Simulation summary

r2SCAN on HSE06 geometries run on tetragonal SrTiO3 [I4/mcm], Ru on Ti's site, charge +2, spin 1, about C1 symmetry, nucleus: Ru with 6 O at 1.86 to 1.97 Å, part of the defect and with the most spin (remark: transition-metal guests' couplings missed their lab check; some of the distortion may be the host's own; the orbital term is left out, and may be large) finished: isotropic HFCC of ¹⁰¹Ru = 62.8 MHz, ¹⁰¹Ru uniaxial hyperfine parameter (A∥ − A_iso)/2 = -13.6 MHz
r2SCAN on HSE06 geometries run on monoclinic ZrO2 [P21/c], Ru on Zr's site, charge 0, spin 1, about C1 symmetry, nucleus: Ru with 6 O at 1.89 to 2.17 Å, part of the defect and with the most spin (remark: transition-metal guests' couplings missed their lab check; the orbital term is left out, and may be large) finished: isotropic HFCC of ¹⁰¹Ru = 76.3 MHz, ¹⁰¹Ru uniaxial hyperfine parameter (A∥ − A_iso)/2 = -18.1 MHz